Calculated properties

With PET-OMat-S (machine-learned potential), we obtain for Ti4VIr3 in I4/mmm a volume of 15 Å³/atom.
With HSEsol, we obtain for the (100) surface of ZrAg2 in I4/mmm (7.0 Å film) (remark: doubtful: it includes the strain energy of another functional's geometry) a surface energy per unit area of 1.8 J/m2.
With GGA-PBEsol, we obtain for TaNb2MoAs8 (tantalum niobium molybdenum arsenide) in Pm, #6 a formation energy of -0.5 eV/atom.
With r²SCAN, we obtain for a (010) slab of intermetallic TaWMo2 (ca. 9 Å thick, in the ordered crystal's own setting, outermost Mo sites occupied by Nb) a WF of 4.7 eV.